Calculated properties

beta-germanium nitride, (11-20) plane strained biaxially by +3%; hybrid DFT (HSE06); c-axis lattice parameter 3.167 Å; calculated density 5.125 g/cm³; mean distance to the closest neighbouring atom 1.845 Å; minimum distance from Ge to its nearest neighbors 1.837 Å; longest Ge–neighbour distance in the first coordination sphere 1.874 Å; strain perpendicular to the (11-20) plane -2.448 %; vs lab value: unstrained Ge3N4 (rhombohedral, R-3): density = 5.25 g/cm³ (pycnometry); unstrained Ge3N4 (β, P63/m): a = 8.028, c = 3.077 Å
SrLa2Al2Ge4 (P-1), P-1-ordered; optPBE-vdW (remark: doubtful: it includes the strain energy of another functional's geometry); energy relative to the ordered Cm structure -4.533 meV atom⁻¹
FeCoCd (P3m1), using the FeCoIn cell parameters; SOGGA11; DOS near E_F (about ±0.2 eV) 1.166 states/eV per atom; spin polarization P close to the Fermi level -59.72 %; largest on-site spin moment 2.575 Bohr magnetons
Sc6AlGaO2 (Fmmm), uniaxial [010] strain of -1.5%; DFT (r2SCAN); DOS near E_F (about ±0.2 eV) 0.518 states/eV per atom; E(ε) − E(0) 2.416 meV atom⁻¹; axial stress under uniaxial loading (tensile positive) -3.110 GPa
Co2NbGe2 (P4/mbm); SevenNet-l3i5 (machine-learned potential) (remark: without LO-TO splitting); highest Γ-point phonon frequency 295 cm-1
CoTi2S4 (C2/m), P = 6 GPa; DFT (r2SCAN); volume per atom 14.8 Å³/atom
zinc oxide (P3m1), uniaxial [11-20] strain of -1.2%; DD-RSH-CAM; computed lowest direct bandgap 3.227 eV; median energy of optical transitions 11.36 eV; vs lab value: unstrained ZnO (wurtzite, P63mc): band gap = 3.37 eV (bulk)
2H-copper aluminum oxide, uniaxial [11-20] strain of +2.4%; G0W0+BSE; RI at 589 nm (incl. excitons) 2.626